Calculated properties

r2SCAN+rVV10 gives Br1 Ca1 Te1 Tl1 (R3m) an electrons per atom (filled shells, Tl 6s) of 1.9, a band centre from the valence band top (filled shells, Tl 6s) of -4.52 eV, an electrons per atom (filled shells, Tl 6p) of 1.1, an electrons per atom (filled shells, Te 5s) of 1.8, a band centre from the valence band top (filled shells, Te 5s) of -10.05 eV and an electrons per atom (filled shells, Te 5p) of 4.9.
r2SCAN+rVV10 gives Y2N (P-3m1) an electrons per atom (filled shells, Y 4d) of 1.8, a band centre from the Fermi level (filled shells, Y 4d) of -2.08 eV, an electrons per atom (filled shells, N 2p) of 4.1 and a band centre from the Fermi level (filled shells, N 2p) of -3.79 eV.
r2SCAN+rVV10 gives Pd1 Se1 Te2 Y4 (P2/m) an electrons per atom (filled shells, Y 4d) of 2.1, a band centre from the Fermi level (filled shells, Y 4d) of -2.86 eV, an electrons per atom (filled shells, Pd 4d) of 9.2, a band centre from the Fermi level (filled shells, Pd 4d) of -3.63 eV, an electrons per atom (filled shells, Te 5s) of 1.6 and a band centre from the Fermi level (filled shells, Te 5s) of -12.45 eV.
r2SCAN gives Hf1 Ir2 Sb2 Zr1 (Pm) an electrons per atom (filled shells, Sb 5s) of 1.5, a band centre from the valence band top (filled shells, Sb 5s) of -10.14 eV, an electrons per atom (filled shells, Sb 5p) of 3.5 and a band centre from the valence band top (filled shells, Sb 5p) of -3.64 eV.
r2SCAN gives grandidierite MgAl₃SiO₆(BO₃) an electrons per atom (filled shells, Al 3p) of 0.7, a band centre from the valence band top (filled shells, Al 3p) of -3.98 eV, an electrons per atom (filled shells, Si 3p) of 0.9, a band centre from the valence band top (filled shells, Si 3p) of -4.13 eV, an electrons per atom (filled shells, B 2p) of 1.1 and a band centre from the valence band top (filled shells, B 2p) of -4.91 eV.
r2SCAN+rVV10 predicts that Mn2 Ni1 Te3 (P2₁/m) has an electrons per atom (filled shells, Te 5p) of 4.5 and a band centre from the Fermi level (filled shells, Te 5p) of -3.01 eV.
r2SCAN+rVV10 gives Au2 Ba1 Bi2 (I4/mmm) an electrons per atom (filled shells, Ba 5p) of 6.0, a band centre from the Fermi level (filled shells, Ba 5p) of -13.81 eV, an electrons per atom (filled shells, Au 5d) of 9.7, a band centre from the Fermi level (filled shells, Au 5d) of -4.36 eV, an electrons per atom (filled shells, Bi 6s) of 1.9 and a band centre from the Fermi level (filled shells, Bi 6s) of -10.93 eV.
r2SCAN+rVV10 gives LaCu2Sb2O4Te2 (I4/mmm) an electrons per atom (filled shells, Sb 5s) of 1.7, a band centre from the Fermi level (filled shells, Sb 5s) of -8.26 eV, an electrons per atom (filled shells, Sb 5p) of 1.6, a band centre from the Fermi level (filled shells, Sb 5p) of -5.40 eV, an electrons per atom (filled shells, O 2p) of 4.9 and a band centre from the Fermi level (filled shells, O 2p) of -4.75 eV.
r2SCAN predicts that BaRu2In9 (P6/mmm) has an electrons per atom (filled shells, Ba 5p) of 6.0, a band centre from the Fermi level (filled shells, Ba 5p) of -14.42 eV, an electrons per atom (filled shells, Ru 4d) of 7.6, a band centre from the Fermi level (filled shells, Ru 4d) of -1.90 eV, an electrons per atom (filled shells, In 5s) of 1.1 and a band centre from the Fermi level (filled shells, In 5s) of -5.36 eV.
r2SCAN predicts that In1 Ir1 La3 (P2₁/m) has an electrons per atom (filled shells, La 5d) of 2.1, a band centre from the Fermi level (filled shells, La 5d) of -1.86 eV, an electrons per atom (filled shells, La 4f) of 0.2, a band centre from the Fermi level (filled shells, La 4f) of -1.77 eV, an electrons per atom (filled shells, Ir 5d) of 7.9 and a band centre from the Fermi level (filled shells, Ir 5d) of -2.81 eV.
r2SCAN predicts that Ba7 Co1 Cu7 O24 Sr1 (R3m) has an electrons per atom (filled shells, O 2p) of 5.0 and a band centre from the Fermi level (filled shells, O 2p) of -2.03 eV.
r2SCAN+rVV10 predicts that C₁₀H₄AgN₂S₈ (Pnnm) has an electrons per atom (filled shells, H 1s) of 0.6, a band centre from the Fermi level (filled shells, H 1s) of -7.08 eV, an electrons per atom (filled shells, S 3p) of 3.7 and a band centre from the Fermi level (filled shells, S 3p) of -4.93 eV.
r2SCAN predicts that Hf1 Pd2 Y1 (R-3m) has an electrons per atom (filled shells, Y 4d) of 2.0, a band centre from the Fermi level (filled shells, Y 4d) of -2.23 eV, an electrons per atom (filled shells, Hf 5d) of 2.8, a band centre from the Fermi level (filled shells, Hf 5d) of -2.37 eV, an electrons per atom (filled shells, Pd 4d) of 9.2 and a band centre from the Fermi level (filled shells, Pd 4d) of -3.67 eV.
r2SCAN+rVV10 predicts that PbCdSnBr6 (P42nm) has an electrons per atom (filled shells, Pb 6s) of 2.0, a band centre from the valence band top (filled shells, Pb 6s) of -6.88 eV, an electrons per atom (filled shells, Pb 6p) of 1.4, an electrons per atom (filled shells, Cd 4d) of 10, a band centre from the valence band top (filled shells, Cd 4d) of -8.02 eV and an electrons per atom (filled shells, Sn 5s) of 2.0.
r2SCAN gives Ga2 Hf1 Mo1 (Pnma) an electrons per atom (filled shells, Ga 4p) of 2.2 and a band centre from the Fermi level (filled shells, Ga 4p) of -3.77 eV.
r2SCAN gives RbEu4F10 (I4/mmm) an electrons per atom (filled shells, F 2p) of 5.6 and a band centre from the Fermi level (filled shells, F 2p) of -6.61 eV.
r2SCAN gives Ge3 La1 Rh6 Si1 (P-6m2) an electrons per atom (filled shells, La 5d) of 2.2, a band centre from the Fermi level (filled shells, La 5d) of -3.05 eV, an electrons per atom (filled shells, La 4f) of 0.2, a band centre from the Fermi level (filled shells, La 4f) of -1.95 eV, an electrons per atom (filled shells, Rh 4d) of 8.4 and a band centre from the Fermi level (filled shells, Rh 4d) of -2.74 eV.
r2SCAN+U predicts that F6 Li1 Ni1 Tl1 (P4₂nm) has an electrons per atom (filled shells, Tl 6s) of 0.6, a band centre from the valence band top (filled shells, Tl 6s) of -5.56 eV, an electrons per atom (filled shells, Tl 6p) of 0.5, a band centre from the valence band top (filled shells, Tl 6p) of -3.49 eV, an electrons per atom (filled shells, Ni 3d) of 8.1 and a band centre from the valence band top (filled shells, Ni 3d) of -1.35 eV.
r2SCAN predicts that YRuAl3 (Pm-3m) has an electrons per atom (filled shells, Y 4d) of 2.4, a band centre from the Fermi level (filled shells, Y 4d) of -2.46 eV, an electrons per atom (filled shells, Ru 4d) of 7.5, a band centre from the Fermi level (filled shells, Ru 4d) of -2.29 eV, an electrons per atom (filled shells, Al 3p) of 2.1 and a band centre from the Fermi level (filled shells, Al 3p) of -3.07 eV.
r2SCAN predicts that Cu3 Ga3 Mg1 (R-3) has an electrons per atom (filled shells, Cu 3d) of 9.7, a band centre from the Fermi level (filled shells, Cu 3d) of -3.57 eV, an electrons per atom (filled shells, Ga 4s) of 1.2, a band centre from the Fermi level (filled shells, Ga 4s) of -6.83 eV, an electrons per atom (filled shells, Ga 4p) of 2.6 and a band centre from the Fermi level (filled shells, Ga 4p) of -3.49 eV.
r2SCAN predicts that B4 V1 Y1 (P6/mmm) has an electrons per atom (filled shells, Y 4d) of 2.2, a band centre from the Fermi level (filled shells, Y 4d) of -3.03 eV, an electrons per atom (filled shells, V 3d) of 3.8, a band centre from the Fermi level (filled shells, V 3d) of -3.07 eV, an electrons per atom (filled shells, B 2p) of 2.5 and a band centre from the Fermi level (filled shells, B 2p) of -4.79 eV.
r2SCAN+rVV10 predicts that YFe (P63/mmc) has an electrons per atom (filled shells, Y 4d) of 2.0, a band centre from the Fermi level (filled shells, Y 4d) of -1.53 eV, an electrons per atom (filled shells, Fe 3d) of 6.9 and a band centre from the Fermi level (filled shells, Fe 3d) of -1.92 eV.
r2SCAN gives Au5 Ta1 (P4/mmm) an electrons per atom (filled shells, Ta 5d) of 4.1, a band centre from the Fermi level (filled shells, Ta 5d) of -2.66 eV, an electrons per atom (filled shells, Au 5d) of 9.7 and a band centre from the Fermi level (filled shells, Au 5d) of -4.55 eV.
r2SCAN gives Ba1 K2 Nb2 O7 (I4/mmm) an electrons per atom (filled shells, O 2p) of 5.0 and a band centre from the valence band top (filled shells, O 2p) of -2.08 eV.
r2SCAN predicts that Pd8Zn2As (Immm) has an electrons per atom (filled shells, Pd 4d) of 9.4, a band centre from the Fermi level (filled shells, Pd 4d) of -2.71 eV, an electrons per atom (filled shells, Zn 3d) of 10, a band centre from the Fermi level (filled shells, Zn 3d) of -6.98 eV, an electrons per atom (filled shells, As 4s) of 1.6 and a band centre from the Fermi level (filled shells, As 4s) of -12.18 eV.
r2SCAN predicts that N1 O6 Ta3 (Cm) has an electrons per atom (filled shells, Ta 5d) of 2.3, a band centre from the valence band top (filled shells, Ta 5d) of -4.12 eV, an electrons per atom (filled shells, O 2p) of 4.9, a band centre from the valence band top (filled shells, O 2p) of -3.12 eV, an electrons per atom (filled shells, N 2p) of 4.2 and a band centre from the valence band top (filled shells, N 2p) of -1.94 eV.
r2SCAN gives Cs1 F6 La1 Rb2 (C2/m) an electrons per atom (filled shells, Cs 5p) of 5.9, a band centre from the valence band top (filled shells, Cs 5p) of -4.60 eV, an electrons per atom (filled shells, Rb 4p) of 6.0, a band centre from the valence band top (filled shells, Rb 4p) of -7.35 eV, an electrons per atom (filled shells, La 5d) of 1.0 and a band centre from the valence band top (filled shells, La 5d) of -1.28 eV.
r2SCAN predicts that B1 La3 O9 Te1 (P6₃) has an electrons per atom (filled shells, Te 5s) of 0.7, a band centre from the valence band top (filled shells, Te 5s) of -8.38 eV, an electrons per atom (filled shells, Te 5p) of 1.2, a band centre from the valence band top (filled shells, Te 5p) of -4.58 eV, an electrons per atom (filled shells, O 2p) of 4.9 and a band centre from the valence band top (filled shells, O 2p) of -1.81 eV.
r2SCAN predicts that Al1 Pd5 Sn1 (P4/mmm) has an electrons per atom (filled shells, Sn 5p) of 2.4 and a band centre from the Fermi level (filled shells, Sn 5p) of -4.04 eV.
r2SCAN predicts that Ag1 Ge4 La2 Rh3 (P-4m2) has an electrons per atom (filled shells, La 5d) of 2.1, a band centre from the Fermi level (filled shells, La 5d) of -2.52 eV, an electrons per atom (filled shells, La 4f) of 0.2, a band centre from the Fermi level (filled shells, La 4f) of -1.79 eV, an electrons per atom (filled shells, Rh 4d) of 8.4 and a band centre from the Fermi level (filled shells, Rh 4d) of -2.54 eV.
r2SCAN+U predicts that Fe1 Mg1 O4 Sn1 (Imma) has an electrons per atom (filled shells, O 2p) of 5.2 and a band centre from the valence band top (filled shells, O 2p) of -4.23 eV.
r2SCAN predicts that Ga6 Mn1 Y2 (Fm-3m) has an electrons per atom (filled shells, Ga 4p) of 2.2 and a band centre from the Fermi level (filled shells, Ga 4p) of -3.36 eV.